DFT results

r²SCAN gives Ga₄AuCoSc₂ in Amm2 a N(E_F) of 0.39 per eV per atom. r²SCAN predicts that InZr₄Sc in Cmmm has an incompressibility K of 83.4 GPa.